Q: What does PBEsol give for the band of the bend of CH bonded to two C and Hf (mixed with the C-C stretch of CH bonded to two C and Hf; the highest in wavenumber of 5 such; 2 modes per cell) at the reacting site after the step O-Hf(C5H5)(NMe2)(OH)* + H2O → O-Hf(C5H5)(OH)2* + HNMe2 (earlier: HfCp(NMe2)3 binds at O-H and loses NMe2 as HNMe2, then H2O replaces the grafted group's NMe2 with OH, releasing HNMe2) on SiO2(101) (α-cristobalite, 4.9 single silanols/nm²) (in-plane cell area of 1.6 nm²) (remark: not checked against measurements; the product may have lower forms; rough, from few k-points)?
A: The infrared intensity per cell, sum of the two in-plane polarizations is 4.1 km/mol.

Task: estimate the B3LYP-D4/C-PCM result for the aqueous cleavage of the Si-H bond of Si(OSiH3)3-H (a cluster model of silicon's native oxide) by water (helped by ethylenediamine) (3 additional explicit H₂O, etchant at 1 mol L⁻¹, associative reaction path) (remark: this method missed its lab check).
Answer: Gibbs energy change at 25 °C on going from the structure at the foot of the ωB97M-V barrier to the one at its top 62.3 kJ/mol

Q: What does ωB97X-D3(BJ) give for the transition state of the gas-phase ligand exchange TaH3Cp2 + AlCl3 → TaH3CpCl + AlCpCl2 (singlet path, step 1 of 2)?
A: The imag. freq. (abs. value) is 87 cm-1 and the Hirshfeld partial charge summed over the first reactant's atoms is 0.26 e.

Task: estimate the DD-r2SCAN result for N at an interstitial site in m-zirconium oxide (spin-polarized, total moment 0 μB at charge state +3 and 1 μB at charge state +2).
Answer: generalized coordinate change ΔQ, charge states +3/+2 2.05 amu^½ Å and max. atomic displacement, +3/+2 0.15 angstrom